First-principles data

HSE06 gives ordered AgInTe₁.₅Se₀.₅ (space group Pc, No. 7) a ΔH_mix relative to AgInSe₂ (Pna21) and AgInTe₂ (Pna21) of 4.247 meV per atom.